Simulation summary

At the r²SCAN+D3(BJ) level, monoclinic Mg<sub>4</sub>InGaSb<sub>2</sub>N<sub>8</sub> in Pm, #6 shows a hole conductivity effective mass (directional harmonic mean) of 0.523 mₑ. According to DFT (r2SCAN), monoclinic Sr<sub>4</sub>Mg<sub>2</sub>SbAs<sub>3</sub> in Cm, #8 has a hole conductivity effective mass (directional harmonic mean) of 0.449 mₑ, a maximum zone-centre vibrational frequency of the computational cell of 272.0 cm^-1 and a mixing enthalpy with respect to Cmc21 Sr<sub>2</sub>MgSb<sub>2</sub> and Cmc21 Sr<sub>2</sub>MgAs<sub>2</sub> of 4.284 meV/atom. According to DFT-PBEsol, Cs2Na2STe in P4mm has a hole conductivity effective mass (directional harmonic mean) of 1.018 mₑ, a G<sub>H</sub> of 9.56 GPa, a Hill-averaged Young's modulus of 24.55 GPa, an elastic stiffness c11 of 34.23 GPa and an elastic stiffness c12 of 7.00 GPa. According to DFT (LDA), rock-salt NaBr in Fm-3m (-2% uniaxial strain along [110]) has a hole conductivity effective mass (directional harmonic mean) of 0.919 mₑ, a strain energy per atom of 1.047 meV/atom and a uniaxial tensile stress (negative in compression) of -0.683 GPa. At the DFT (LDA) level, MgCd4ZnSe6 in P3m1 shows a hole conductivity effective mass (directional harmonic mean) of 0.200 mₑ. At the rev-vdW-DF2 level, Ba4SrTe5 in I4/mmm shows a hole conductivity effective mass (directional harmonic mean) of 0.281 mₑ. According to DFT (LDA), tetragonal Cs<sub>2</sub>SeF<sub>2</sub>Cl<sub>4</sub> in I4/mmm, #139 has a hole conductivity effective mass (directional harmonic mean) of 1.171 mₑ. At the TASK level, rhombohedral NaBa<sub>2</sub>AgBr<sub>6</sub> in R3, #146 (remark: doubtful) shows a hole conductivity effective mass (directional harmonic mean) of 3.691 mₑ. According to DFT (r2SCAN), rhombohedral NaB<sub>2</sub>NbO<sub>6</sub> in R-3, #148 (remark: doubtful) has a hole conductivity effective mass (directional harmonic mean) of 1.941 mₑ. At the DFT (LDA) level, tetragonal Ca<sub>2</sub>SiTe<sub>4</sub> in I-42m, #121 shows a hole conductivity effective mass (directional harmonic mean) of 0.929 mₑ. At the DFT-PBEsol level, monoclinic Na<sub>2</sub>YBiTe<sub>2</sub>Se<sub>2</sub> in P2/m, #10 shows a hole conductivity effective mass (directional harmonic mean) of 0.574 mₑ, a G<sub>H</sub> of 20.30 GPa, a Hill-averaged Young's modulus of 50.76 GPa, a maximum zone-centre vibrational frequency of the computational cell of 189.5 cm^-1, a mixing enthalpy with respect to P2/m Na<sub>2</sub>YBiSe<sub>4</sub> and P2/m Na<sub>2</sub>YBiTe<sub>4</sub> of 16.48 meV/atom and a VRH Poisson's ratio of 0.250. At the SCAN+rVV10 level, AlNbO4 in Cmmm shows a hole conductivity effective mass (directional harmonic mean) of 1.617 mₑ and a total energy with respect to the I-4m2 structure of -29.94 meV/atom. According to GLLB-SC, chalcopyrite zinc silicon nitride has a hole conductivity effective mass (directional harmonic mean) of 1.370 mₑ. According to DFT-PBEsol, tetragonal Tl<sub>2</sub>GeCl<sub>5</sub>Br in I4mm, #107 has a hole conductivity effective mass (directional harmonic mean) of 1.064 mₑ, a G<sub>H</sub> of 9.68 GPa, a Hill-averaged Young's modulus of 24.63 GPa, an elastic stiffness c11 of 33.35 GPa, an elastic stiffness c12 of 7.83 GPa and an elastic stiffness c13 of 13.37 GPa. At the vdW-DF2 level, AuCdI3 in C2/m (remark: doubtful) shows a hole conductivity effective mass (directional harmonic mean) of 1.281 mₑ. At the vdW-DF3-opt2 level, tetragonal YInO<sub>2</sub>S in P4mm, #99 (remark: doubtful) shows a hole conductivity effective mass (directional harmonic mean) of 0.671 mₑ. At the r²SCAN+D3(BJ)-ATM level, orthorhombic MgZn<sub>5</sub>GeO<sub>8</sub> in Immm, #71 shows a hole conductivity effective mass (directional harmonic mean) of 0.852 mₑ, a maximum zone-centre vibrational frequency of the computational cell of 615.1 cm^-1 and a mixing enthalpy with respect to Fm-3m Mg<sub>6</sub>GeO<sub>8</sub> and Fm-3m Zn<sub>6</sub>GeO<sub>8</sub> of -0.342 meV/atom. At the rev-vdW-DF2 level, orthorhombic Zn<sub>2</sub>AsN<sub>3</sub> in Cmc2<sub>1</sub>, #36 shows a hole conductivity effective mass (directional harmonic mean) of 0.898 mₑ. According to DFT (r2SCAN), trigonal RbNaZn<sub>2</sub>As<sub>2</sub> in P-3m1, #164 has a hole conductivity effective mass (directional harmonic mean) of 0.141 mₑ. At the MS0 level, Li4Sr3SnPbN6 in Cm (remark: doubtful: the cell isn't fully relaxed) shows a hole conductivity effective mass (directional harmonic mean) of 0.689 mₑ. At the DFT-PBEsol level, trigonal KRhS<sub>2</sub> in P-3m1, #164 shows a hole conductivity effective mass (directional harmonic mean) of 1.258 mₑ, a G<sub>H</sub> of 37.61 GPa, a Hill-averaged Young's modulus of 96.13 GPa, an elastic stiffness c11 of 140.7 GPa and an elastic stiffness c12 of 53.35 GPa. At the DFT (r2SCAN) level, orthorhombic Cs<sub>2</sub>P<sub>2</sub>S<sub>5</sub>O in Imm2, #44 (remark: doubtful) shows a hole conductivity effective mass (directional harmonic mean) of 1.712 mₑ. According to DFT (r2SCAN), Cd2GeSe4 in I-42m has a hole conductivity effective mass (directional harmonic mean) of 0.761 mₑ. At the DFT (r2SCAN) level, tetragonal ZnIn<sub>2</sub>Se<sub>4</sub> (zinc indium selenide) in P-42m, #111 shows a hole conductivity effective mass (directional harmonic mean) of 0.342 mₑ.